Computed values

Task: estimate the WC result for the (11$\bar{2}$0) hcp Re surface [#194] (t$_{film}$ = 9.7 Å).
Answer: work function 4.49 eV
In experiments on it, the work function is 5.08 eV (single crystal, (11-20) face, clean surface, field emission).